* diamond cubic silicon, bismuth–tellurium complex (Bi_Si–Te_Si), ground-state structure at each charge state q: hybrid DFT (HSE06) (remark: the pair may not be bound) relaxation volume ΔV_rel of the +3 charge state, Fermi energy at the valence band edge 28.9 Å³, ΔV_rel (q = +3, EF = EC) 20.3 Å³, change in formation energy per unit tensile biaxial strain in the (001) plane for charge state +3 with the Fermi level at the valence band maximum -222 meV/%, strain derivative of the defect formation energy for uniaxial stress along [110] (tensile strain positive), charge state +3, EF at the VBM, minimum over defect orientations -111 meV/%, upper limit over orientations of the formation energy vs. tensile strain slope, uniaxial stress along [110], charge +3, Fermi energy at the valence band edge -97 meV/%
* adsorbate-free Co(0001), surface Co atom (bonded to H and 9 Co, and to C of the adsorbate; level with the adsorbate-free surface's top heavy atom; one of 2 alike) beside intact adsorbed (benzene)(1,3-cyclohexadiene)ruthenium, 1.19 nm⁻² coverage: RPBE ΔSCF on r2SCAN+rVV10 geometries (remark: its lab check passed, but had no case like this; partly dissociated, with a bond stretched by over 18%; about the mean of a spin-split line) Co 2p3/2 binding energy shift relative to the substrate peak -0.10 eV
* reaction Ni(CH2CHCH2)(Cp)* → Ni(CH2CHCH2)* + (Cp)* on Ni-terminated δ-Ni2Si(100) (axes b < a < c) precovered with 5.7 CH3 per nm², surface cell area 1.05 nm²: harmonic transition-state theory on RPBE//rev-vdW-DF2 (remark: the layer rearranges into a higher form than its reference, and a lower one may exist; no saddle, and the path may rise further; may be too fast, as any rise to the separated fragments isn't counted; the reactant is unbound in this method, so this means little) log10(k1/s⁻¹), forward step, T = 200 °C 0.4, log10(k1/s⁻¹), forward step, T = 300 °C 2.5, log10(k1/s⁻¹), forward step, T = 400 °C 4.0
* interstitial C near the interface of nitrided SiO2 on the polar faces of 4H-SiC, 1.8 Å into the amorphous SiO2 from interface 1, the Si face, (0001), of 4H-SiC against nitrided SiO2, bonded to 1 C + 1 H at charge +2, bonded to 1 C + 2 Si at charge -2: HISS (remark: one site in one model; shallow levels aren't counted; its rebonding leaves an atom further out short of a bond; the defect moves or rebonds away from this site) thermodynamically stable charge state with EF at the 4H-SiC valence band maximum 2 e, most stable charge state when EF lies at the CBM of 4H-SiC 0.00 e
* dimerized Ge(100) (2×1) with a monolayer of H, one on each dimer atom, C atom (in C4H12NSi; bonded to 3 H and C; one of 2 alike) of the adsorbed product of the step Ge-H* + SiH2(NEt2)2 → Ge-SiH2(NEt2)* + HNEt2, 0.78 nm⁻² coverage: PBEsol ΔSCF on r2SCAN+rVV10 geometries (remark: its lab check passed, but had no case like this; the product may have lower forms) binding energy Eb of the carbon 1s level with respect to the vacuum level of the surface without adsorbates (calibrated to one measured line) 289.49 eV
* amorphous In-Ga-Zn oxide (In:Ga:Zn = 2:1:1), O atom (neighbours Zn at 1.98 Å (which has 5 O), In at 2.07 Å (6 O), In at 2.15 Å (7 O), In at 2.28 Å (6 O)), defect-free, quenched sample 8, 1 eV broadening, energy scale calibrated to ZnO's measured peak: LAK with a full core hole on r2SCAN geometries (remark: not checked against measurements; a learned potential made the glass) O K-edge absorption cross section at the 1st of 2 peaks 1.15 Mb, absolute height of the 2nd of 2 peaks in the oxygen K-edge absorption spectrum 0.79 Mb
* Cu(P(CH3)3)(acac) adsorbed on Al/Cu-terminated θ-CuAl2(101), acac: acetylacetonate: r2SCAN+rVV10//rev-vdW-DF2 (remark: the same calculation in rev-vdW-DF2 missed its lab check on binding energies; some starts fell apart, so it may be short-lived) Gibbs adsorption energy within the harmonic approximation at 200 °C and 10 Pa -1.56 eV, Gibbs adsorption energy within the harmonic approximation at 300 °C and 10 Pa -1.26 eV, Gibbs adsorption energy within the harmonic approximation at 400 °C and 10 Pa -0.96 eV
* a-InGaO (In:Ga = 1:1), In atom (neighbours O at 2.15, 2.15, 2.16, 2.19, 2.25 and 2.27 Å; nearest metal Ga at 3.24 Å; 3.62 Å from the defect) at an O vacancy with one H 3.4 Å away (charge 0; as H on metal; the missing O was bonded to 3 In and 1 Ga; the metals nearest to the vacant site are In at 1.6 Å, Ga at 2.2 Å, In at 2.3 Å, In at 3.3 Å and Ga at 3.6 Å): HSE06 on r2SCAN geometries (remark: a learned potential made the glass; this form is never the stable one in HSE06) s-orbital spin population in the atom's PAW sphere 0.001 electrons, spin-up minus spin-down p occupancy of the atom's PAW sphere 0.001 electrons, local d spin magnetization in the PAW sphere 0.001 electrons
* Ti(C6H6)2 on Cl-covered, Si-terminated TiSi2(111) (C54 phase, Cl coverage 8.8 nm⁻²), surface cell area 1.82 nm²: rev-vdW-DF2 (remark: this method missed its lab check on clean surfaces; the surface itself rearranges; an adsorbed state may be short-lived; the layer has a lower arrangement that the search missed; may include a further rebuilding of the surface; it binds differently on the clean surface) change in adsorption energy relative to the clean surface (positive = weaker binding) -0.27 eV
* monoclinic ZrO2 in P21/c, Sc on Zr's site next to Si on Zr's site, charge -1, atom: O with 1 Si at 1.65 Å, 1 Zr at 2.22 Å and 1 Sc at 2.31 Å, 1.7 Å from the defect: DFT (r2SCAN) ground-state Bader charge of O -1.50 e, O Bader charge variation ΔQ with respect to the perfect lattice -0.20 e
* polar o-phase (Pca21) HfO2 (011) film with 8 layers of metal ions and vacuum on both sides, bulk polarization along c, pristine surfaces: HSE06 on r2SCAN+rVV10 geometries (remark: not checked against measurements; includes the effect of the field from its faces' net charge; it may have no barrier to the lower form; only metastable) surface excess energy per unit area relative to the parent crystal, averaged over both sides 1.723 J/m^2, energy with respect to the bulk monoclinic (P21/c) phase 571.7 meV per cation
* V_O defect in the interface region of a-La2O3 on a-SiO2, 1.2 Å into the amorphous SiO2 from interface 1, total charge 0, reaction: Si-Si + H2O → Si-OH + H-Si: DFT (r2SCAN) (remark: one path at one site in one model; a route with other bond changes is lower; not checked against measurements) ETS − E(site⁰) − E(H2O, gas) 1.34 eV
* adsorbate-free Ru(0001), band of the symmetric Ru-Si stretch of SiH bonded to three Ru (mixed with the wag of H bonded to Ru and Si; one mode per cell) at the reacting site before the step Cl* + SiH3* → SiH3Cl (earlier: SiH3Cl dissociates at its bond to Cl), cell area 1.0 nm²: rev-vdW-DF2 (remark: not checked against measurements) IIR per cell (E ⊥ surface) 1.8 km/mol
* MoO2I* → MoOI* + O* on the Si-terminated Mo5Si3(110) surface: harmonic transition-state theory on RPBE//rev-vdW-DF2 (remark: the saddle has no imaginary mode on a rigid slab) log10(k1/s⁻¹), forward step, T = 200 °C 11.6, log10(k1/s⁻¹), forward step, T = 300 °C 11.9, log10(k1/s⁻¹), forward step, T = 400 °C 12.2, log10 of the reverse rate constant in s⁻¹ at 300 °C, per site at unit coverages 8.1
* 4H-silicon carbide, sulfur–titanium complex (S_C–Ti_Si), 4H polytype, charge 0, spin 1, on the quasi-cubic site of C and the quasi-cubic site of Si, about C3v symmetry, nucleus: C with 4 Si at 1.87 to 1.89 Å, 4.06 Å from the atom with the most spin, mean of 6 alike: r2SCAN on HSE06 geometries (remark: in a test radical the isotropic part was over 25% off the all-electron value) carbon-13 contact hyperfine coupling 7.63 MHz, axial component b of the carbon-13 hyperfine tensor (A∥ = a + 2b) 0.46 MHz
* vanadium nitride in P-6m2, #187, calcium diffusion via vacancies, substituting for V, as a complex with a vacant V site: PBEsol on r2SCAN geometries (remark: the same calculation in r2SCAN missed its lab check; a structure wasn't relaxed in its final electronic state) Ea for diffusion at constant cv 1.88 eV
* the reaction Al(C2H5)Cl* → AlCl* + C2H5* on Al-terminated Ni2Al3(10-11): harmonic transition-state theory on RPBE//rev-vdW-DF2 (remark: the barrier may be too low, as DFT didn't follow the whole path) log10(k1/s⁻¹), forward step, T = 200 °C 7.8, log10(k1/s⁻¹), forward step, T = 300 °C 8.5, log10(k1/s⁻¹), forward step, T = 400 °C 9.1, log10 of the reverse rate constant in s⁻¹ at 300 °C, per site at unit coverages 3.6
* O_As defect near the interface between Al2O3 and As-terminated In0.5Ga0.5As(001), 9.4 Å into the In0.5Ga0.5As from interface 2, the lower As-terminated (001) face of In0.5Ga0.5As against Al2O3, at a site bonded to 2 Ga + 2 In: hybrid DFT (HSE06) (remark: one site in one model; shallow levels aren't counted) stable charge state across the In0.5Ga0.5As band gap 1 e
* intermediate complex in the gas-phase insertion reaction of RhCl(CO)2 with GeH2 forming Rh(GeH2Cl)(CO)2, singlet state, off-pathway, with both old and new bonds present: r2SCAN-D4//ωB97X-D3(BJ) (remark: not checked against measurements) ΔH_298 with respect to the isolated reactants -223.9 kJ/mol
* wurtzite AlN co-doped with Li (2.08% of cation sites) and Ti (4.17% of cation sites), no applied stress, one quasirandom Al45Ti2LiN48 supercell, single-domain homogeneous reversal by way of the h-BN-type structure: DFT (r2SCAN) (remark: the same calculation in r2SCAN+rVV10 missed its lab check; real films switch at far lower fields) intrinsic coercive field from the maximum slope of the switching path, forward 26.5 MV/cm, intrinsic coercive field from the maximum slope of the switching path, backward 26.8 MV/cm
* InAl3As4 in P-43m, #215, chromium at an interstitial site, alloy with ordered site occupancies: DD-RSH-CAM (remark: a lower state may be missing; a less sure level; a charge may not be stable; this method missed its lab check on levels) 0–0 transition energy for electron capture starting from charge state +2 2.06 eV, lattice relaxation energy for electron capture by the +2 charge state 0.17 eV, mean phonon energy ħω for electron capture at q = +2 35 meV, lower bound on the electron–phonon coupling strength (Huang–Rhys S) for electron capture at defect charge +2 4.9, classical NMP barrier (e⁻ capture, initial charge state +2) 5.28 eV, PL peak position for radiative electron capture by the +2 charge state 1.89 eV
* monoclinic gallium oxide, osmium atom occupying a gallium lattice site, charge +1, spin 1, on the Ga site with 6 O at a mean 2.00 Å, about Cs symmetry, nucleus: Ga with 4 O at 1.82 to 1.90 Å, 3.36 Å from the atom with the most spin: PBEsol on HSE06 geometries (remark: the isotropic part lacks core polarization) Fermi contact term for ⁶⁹Ga 31.0 MHz, b(⁶⁹Ga) (axial hf term, A∥ = a + 2b) 2.00 MHz
* zinc-blende ZnS in F-43m, Ag on Zn's site next to a vacancy of Zn, in its lowest form at each charge: hybrid DFT (HSE06) (remark: the pair may not be bound; not checked against measurements) charge-state transition level (2−/3−) referenced to the VBM 1.89 eV
* the first transition state in the aqueous cleavage of the Ge-Ge bond of Ge(GeH3)(OH)2-GeH3 (a cluster model of germanium) by water, 2 further explicit waters, in pure water, direct path with no adduct; at this point: Ge-O forms, Ge-Ge breaks and H transfer: B3LYP-D4/C-PCM Ge–Ge distance to the leaving group 3.372 Å, magnitude of the unstable-mode frequency 71 cm^-1, incipient Ge–O bond length 1.840 Å, angle between the incoming and leaving groups at the reaction center 76 degrees